[PBEsol on HSE06 geometries] alpha-aluminum oxide (R-3c), Ru substituting for Al, charge +1, spin 1, about C1 symmetry, nucleus: Al with 6 O at 1.83 to 2.00 Å, 2.85 Å from the atom with the most spin (remark: the isotropic part lacks core polarization): a_iso(²⁷Al) = 6.04 MHz, ²⁷Al anisotropic hyperfine constant b (A∥ = a + 2b) = 0.94 MHz
[HSE06 hybrid DFT] wurtzite aluminum nitride (P63mc), Y substituting for Al paired with Ge substituting for Al, charge 0, spin 1/2, about C1 symmetry, nucleus: Al with 4 N at 1.83 to 1.91 Å, 3.19 Å from the atom with the most spin (remark: this charge is never the stable one; the isotropic part lacks core polarization): a_iso(²⁷Al) = 10.7 MHz, ²⁷Al anisotropic hyperfine constant b (A∥ = a + 2b) = 1.37 MHz